formula  method  remark  formation energy referenced to gas-phase CH4, NH3 and H2 [eV]
CNH2 adsorbed on RuAl(110) exposing both Al and Ru atoms  r2SCAN+rVV10//rev-vdW-DF2  the same calculation in rev-vdW-DF2 missed its lab check; the slab's lower magnetic state isn't used  0.63